| Compound | Symmetry | Case | Functional | Remark | Formation energy E_f [eV] |
|---|---|---|---|---|---|
| Pb5SSe3Te | Cm, No. 8 | neutral Pb vacancy (next to 2 S, 3 Se and 1 Te), 30-atom supercell, elemental reference states | HSE | doubtful: it includes the strain energy of another functional's geometry | 2.56 |
| MgAl4O7 | C2/c, No. 15 | neutral Al vacancy (site 1 of 2), 48-atom supercell, elemental reference states | r²SCAN | - | 13.01 |
| TiCrCo2 | P4/mmm, No. 123 | neutral antisite Cr on the Ti sublattice, 32-atom supercell, elemental reference states | GGA-PBEsol | - | 1.66 |
| RhNi4CuAl6 | Amm2, No. 38 | neutral Ni vacancy (site 1 of 4), 24-atom supercell, elemental reference states | r2SCAN-L | doubtful: it includes the strain energy of another functional's geometry | 1.20 |
| CaPdO3 | P6_322, No. 182 | neutral Pd vacancy, 30-atom supercell, elemental reference states | r²SCAN | - | 5.37 |
| Ti6VSb2 | P-62m, No. 189 | neutral antisite Sb on the Ti sublattice (13-fold site), 27-atom supercell, elemental reference states | r2SCAN+D3(BJ) | - | 1.75 |
| BaMg3Ga2 | P-1 | neutral Mg vacancy (next to 4 Ga and 5 Mg), 36-atom cell, from the pure elements | GGA-PBEsol | - | 1.41 |
| Ti2V2CrC5 | R3m, No. 160 | neutral antisite vanadium on the Cr sublattice, 40-atom supercell, elemental reference states | r²SCAN | doubtful | -1.33 |